* Fm-3m Al(110) on P-1 Bi4O7(010), fit 3: r2SCAN+rVV10 (remark: this method failed a lab check: work of separation) ideal work of separation (W_sep) 3.15 J/m²
* C-terminated MoC (0001) covered by Cr (110): r2SCAN+rVV10 separation work 7.35 J/m², adhesion work (no more than twice the surface energy of the metal) 6.27 J/m², contact angle θ 0 °, interface spacing 1.26 Å